First-principles data

According to HSE06 ΔSCF on r2SCAN geometries, a vacancy of Se next to a vacancy of Zn in zinc-blende ZnSe [F-43m] (charge 0, atom: Se with 3 Zn at 2.38 to 2.40 Å, 2.3 Å from the defect) (remark: such values missed their lab check, which had only other elements) has a ΔE$_{B}$(Se 3d) relative to the perfect crystal of -0.79 eV.